Simulation summary

Calculations on C8H8AgN3O3 [P-1] with r2SCAN+rVV10 yield an elastic constant (C24) of -0.8 GPa, an elastic constant (C25) of -0.4 GPa, an elastic constant (C26) of -4.3 GPa, an elastic constant (C34) of 3.4 GPa, an elastic constant (C35) of 4.1 GPa and an elastic constant (C36) of -1.9 GPa.
Calculations on Mg3Si2O5(OH)4 [P31m] with r2SCAN+rVV10 yield an elastic constant (C11) of 240 GPa, an elastic constant (C12) of 86.5 GPa, an elastic constant (C13) of 17.5 GPa, an elastic constant (C33) of 91.7 GPa, an elastic constant (C44) of 10.7 GPa and an elastic constant (C15) of -2.0 GPa.
With r²SCAN, we obtain for CrMnNi6 [P4/mmm] an elastic constant (C11) of 281 GPa, an elastic constant (C12) of 154 GPa, an elastic constant (C13) of 151 GPa, an elastic constant (C33) of 279 GPa, an elastic constant (C44) of 144 GPa and an elastic constant (C66) of 149 GPa.
Calculations on Pd7GaAs2 [I4/mmm] with r²SCAN yield an elastic constant (C11) of 208 GPa, an elastic constant (C12) of 139 GPa, an elastic constant (C13) of 138 GPa, an elastic constant (C33) of 194 GPa, an elastic constant (C44) of 60.8 GPa and an elastic constant (C66) of 66.7 GPa.
Calculations on C12A7 electride (Ca6Al7O16) with r²SCAN yield an elastic constant (C11) of 178 GPa, an elastic constant (C12) of 67.7 GPa and an elastic constant (C44) of 52.5 GPa.
Calculations on C6H6CdN8O4 [C2/c] with r2SCAN+rVV10 yield an elastic constant (C44) of 12.7 GPa, an elastic constant (C55) of 11.5 GPa, an elastic constant (C66) of 11.6 GPa, an elastic constant (C15) of 9.0 GPa, an elastic constant (C25) of 0.6 GPa and an elastic constant (C35) of 4.3 GPa.
With r²SCAN, we obtain for Sc3Ti2TaN6 [C2/m] an elastic constant (C44) of 197 GPa, an elastic constant (C55) of 196 GPa, an elastic constant (C66) of 186 GPa, an elastic constant (C15) of -20.3 GPa, an elastic constant (C25) of 20.1 GPa and an elastic constant (C35) of 0.0 GPa.
With r2SCAN+rVV10, we obtain for Ba2OS [Pnma] (remark: elastically unstable) an elastic constant (C11) of 50.5 GPa, an elastic constant (C12) of 25.2 GPa, an elastic constant (C13) of 33.3 GPa, an elastic constant (C22) of 68.3 GPa, an elastic constant (C23) of 41.1 GPa and an elastic constant (C33) of 84.4 GPa.
With r2SCAN+rVV10, we obtain for La4GeAsS2 [P2/m] an elastic constant (C46) of 20.0 GPa.
With r2SCAN+rVV10, we obtain for La8Sb5As [I-4] an elastic constant (C11) of 117 GPa, an elastic constant (C12) of 39.6 GPa, an elastic constant (C13) of 30.7 GPa, an elastic constant (C33) of 107 GPa, an elastic constant (C44) of 23.8 GPa and an elastic constant (C66) of 26.2 GPa.
With r²SCAN, we obtain for MnRhVSe4 [P1] an elastic constant (C24) of -5.5 GPa, an elastic constant (C25) of -4.2 GPa, an elastic constant (C26) of 0.1 GPa, an elastic constant (C34) of -0.6 GPa, an elastic constant (C35) of -3.1 GPa and an elastic constant (C36) of -1.3 GPa.
With r2SCAN+rVV10, we obtain for 2H-TaS2 [P6_3/mmc] an elastic constant (C11) of 214 GPa, an elastic constant (C12) of 66.9 GPa, an elastic constant (C13) of 7.8 GPa, an elastic constant (C33) of 44.3 GPa and an elastic constant (C44) of 13.5 GPa.
Calculations on Sc4Ni3Ir [Pmmm] with r²SCAN yield an elastic constant (C11) of 210 GPa, an elastic constant (C12) of 93.1 GPa, an elastic constant (C13) of 92.0 GPa, an elastic constant (C22) of 212 GPa, an elastic constant (C23) of 85.6 GPa and an elastic constant (C33) of 206 GPa.
Calculations on ScRh3Al2 [P-3m1] with r²SCAN yield an elastic constant (C11) of 322 GPa, an elastic constant (C12) of 124 GPa, an elastic constant (C13) of 123 GPa, an elastic constant (C33) of 319 GPa, an elastic constant (C44) of 102 GPa and an elastic constant (C14) of -3.1 GPa.
Calculations on Cu2UO2(PO4)2 [C2/m] with r²SCAN yield an elastic constant (C44) of 33.3 GPa, an elastic constant (C55) of 32.5 GPa, an elastic constant (C66) of 44.9 GPa, an elastic constant (C15) of -15.7 GPa, an elastic constant (C25) of -33.4 GPa and an elastic constant (C35) of -40.0 GPa.
Calculations on MgV2O2F6 [P1] with r2SCAN+U yield an elastic constant (C45) of -0.5 GPa, an elastic constant (C46) of 0.9 GPa and an elastic constant (C56) of -2.5 GPa.
Calculations on Y3Fe7Al2 [R-3m] with r²SCAN yield an elastic constant (C11) of 180 GPa, an elastic constant (C12) of 54.2 GPa, an elastic constant (C13) of 45.3 GPa, an elastic constant (C33) of 197 GPa, an elastic constant (C44) of 59.5 GPa and an elastic constant (C14) of 4.4 GPa.
With r²SCAN, we obtain for KSn(SO4)F [P-1] an elastic constant (C45) of 0.7 GPa, an elastic constant (C46) of -3.6 GPa and an elastic constant (C56) of 2.4 GPa.
With r2SCAN+U, we obtain for W2O5 [P2/m] an elastic constant (C44) of 58.9 GPa, an elastic constant (C55) of 43.4 GPa, an elastic constant (C66) of 60.1 GPa, an elastic constant (C15) of 24.4 GPa, an elastic constant (C25) of -3.6 GPa and an elastic constant (C35) of -45.5 GPa.
With r²SCAN, we obtain for Rh2AgZn3 [Cmmm] an elastic constant (C44) of 95.8 GPa, an elastic constant (C55) of 96.5 GPa and an elastic constant (C66) of 52.7 GPa.
With r²SCAN, we obtain for Ti2Fe2CoRhAl2 [P-4m2] an elastic constant (C11) of 397 GPa, an elastic constant (C12) of 114 GPa, an elastic constant (C13) of 115 GPa, an elastic constant (C33) of 400 GPa, an elastic constant (C44) of 142 GPa and an elastic constant (C66) of 142 GPa.
With r²SCAN, we obtain for MgMnRh2 [P4/mmm] an elastic constant (C11) of 271 GPa, an elastic constant (C12) of 67.9 GPa, an elastic constant (C13) of 117 GPa, an elastic constant (C33) of 221 GPa, an elastic constant (C44) of 102 GPa and an elastic constant (C66) of 55.5 GPa.
Calculations on SrPdSn [Pnma] with r²SCAN yield an elastic constant (C11) of 97.1 GPa, an elastic constant (C12) of 28.4 GPa, an elastic constant (C13) of 53.9 GPa, an elastic constant (C22) of 106 GPa, an elastic constant (C23) of 58.5 GPa and an elastic constant (C33) of 88.2 GPa.
Calculations on ZrTaCr [Imma] with r²SCAN yield an elastic constant (C44) of 55.1 GPa, an elastic constant (C55) of 36.0 GPa and an elastic constant (C66) of 46.4 GPa.